DFT results

Task: estimate the GGA-PBEsol result for USn intermetallic [Pm-3m, no. 221].
Answer: ΔE$_f$ 0.3 eV atom⁻¹

Q: What does GGA-PBEsol give for InGaAl4Sb4P2 [Cm]?
A: The ΔE$_f$ is -0.2 eV atom⁻¹.